Task: estimate the PBEsol on HSE06 geometries result for a vacancy on the yttrium sublattice (V_Y) in cubic yttrium sesquioxide in Ia-3, #206 (charge 0, spin 1/2, on the Y site with 6 O at a mean 2.28 Å, about C2 symmetry, nucleus: O with 4 Y at 2.29 to 2.31 Å, 2.87 Å from the atom with the most spin, mean of 2 alike).
Answer: isotropic hyperfine interaction with the oxygen-17 nucleus -2.84 MHz, axial component of the ¹⁷O hyperfine tensor, (A∥ − A_iso)/2 -4.91 MHz, eQV_zz/h at the ¹⁷O nucleus 1.04 MHz and atomic spin population (Voronoi partitioning) 0.030 electrons

Q: What does ωB97M-V//ωB97X-D3(BJ) give for the gas-phase dissociation HfCl2(NMe2)2⁺ → HfCl2(NMe2) + NMe2⁺ (remark: not checked against measurements; a ground state's spin is unsure; the ion is taken intact, though it has a lower isomer)?
A: The energy change on dissociation at 0 K is 5.08 eV.

Task: estimate the DFT (r2SCAN) result for fluorite-type niobium dihydride in Fm-3m, #225 (geometry optimized at the r²SCAN level).
Answer: mean Fermi velocity vF 6.08 ×10⁵ m/s

Task: estimate the RPBE//r2SCAN+rVV10 result for the reaction Hf(NEtMe)4 → Hf(NEtMe)3* + NEtMe* (dissociative adsorption) on bare β-phase Si3N4 (0001) surface (surface supercell of 1.50 nm²) (remark: not checked against measurements; other bonds change too).
Answer: reaction energy ΔE, separated reactants → product -1.84 eV

Q: What does HSE06 ΔSCF on r2SCAN+rVV10 geometries give for a Hf atom (in C6H18HfN3; bonded to 3 N, and to Ge of the surface) of the adsorbed product of the step Ge-H* + Hf(NMe2)4 → Ge-Hf(NMe2)3* + HNMe2 on H-terminated Ge(100)-(2×1) (one H per dimer atom) (surface coverage 0.78 nm⁻²) (remark: its lab check passed, but had no case like this; its calibration, in a metal, may not carry over; the product may have lower forms; less sure, as electrons probably drifted into a level that the hole pulls down; less sure for a transition metal in a compound)?
A: The binding energy Eb of the hafnium 4f7/2 level with respect to the vacuum level of the surface without adsorbates (calibrated to one measured line) is 19.97 eV.

Task: estimate the DFT (PBEsol) result for ZrO2 with the monoclinic P21/c crystal structure (epitaxially strained to the (001) plane of the polar phase at 0% biaxial strain, in its own lowest-energy orientation) (remark: not checked against measurements).
Answer: εr^S (static, mean) 20.7, static εzz at fixed strain, z along the film normal, the long axis along z and the twofold axis normal to z 17.0, average high-frequency dielectric constant ε∞ 5.34, minimum principal static dielectric constant (clamped, constant strain) 16.8, ε2^S (static, ε1^S ≤ ε2^S ≤ ε3^S, principal values) 22.1 and largest principal low-frequency dielectric constant, clamped (fixed strain) 23.2

Q: What does r2SCAN+rVV10 give for bis(ethylcyclopentadienyl)ruthenium adsorbed on a full inhibitor layer of bis(dimethylamino)dimethylsilane (bound by SiMe2(NMe2)2 → SiC6H17N2* + ½ H2; 1.9 per nm²) on clean (0001) facet of Ru (supercell area of 1.57 nm²)?
A: The minimum interatomic distance between H of the adsorbed molecule and N of the inhibitor layer is 2.49 Å, the vertical distance of the precursor's Ru above the undisturbed layer's highest heavy atom is 1.5 Å and the net Bader charge of the adsorbed molecule is 0.01 e.

Task: estimate the HISS result for non-defect O atom near the interface of a-In2O3 with an a-HfO2 overlayer (2.6 Å into the amorphous In2O3 from interface 2, total charge +1, reaction: O-H → H on another O, sought towards the channel's middle) (remark: one path at one site in one model; an end point may not be fully relaxed; may include a change elsewhere in the stack; not checked against measurements).
Answer: activation energy of the forward reaction 0.08 eV

Q: What does PBEsol + Landauer transport give for the L12 Al3Sc(111) / CsCl-type IrAl(110) junction (bottom layer named first, 5:12 surface-cell coincidence, residual strain ≤ 1.8%, close-packed rows at 19° to those of the preceding crystal) (remark: the same calculation in r2SCAN missed its lab check on sharp joins of pure metals; an idealized interface; a layer is distorted or partly rebuilt)?
A: The area-specific resistance is 4.75 fΩ m², the average electron reflection probability R from the lower Al3Sc side is 74.4 %, the mean electron reflection probability for incidence from the upper IrAl is 58.5 % and the areal Landauer conductance is 0.1400 ×10¹⁵ S/m².

Task: estimate the r2SCAN-D4//ωB97X-D3(BJ) result for the gas-phase dissociation GaOI → GaO + I (remark: not checked against measurements).
Answer: bond dissociation energy D_0 2.57 eV

Task: estimate the r2SCAN on r2SCAN+rVV10 geometries result for intact adsorbed aniline on uncovered (111) face of rhodium (surface coverage 1.01 nm⁻²).
Answer: work function with the adsorbate present 3.65 eV

Q: What does r2SCAN+rVV10//rev-vdW-DF2 give for formation of cyclo[C(CH2CH3)CH2CH2CH2CHCH]* and H* from cyclo[C(CH2CH3)CH2CH2CH2CH2CH]* on the Mo(111) facet (remark: the same calculation in rev-vdW-DF2 missed its lab check)?
A: The activation barrier relative to the adsorbed reactant is 0.16 eV and the transition-state energy relative to the gas-phase reactant is -1.63 eV.